Computed values

the MnFe3Co (010) surface (space group Imm2, #44) (3.5 Å film) was studied in DFT-r2SCAN, where its workfunction equals 4.7 eV.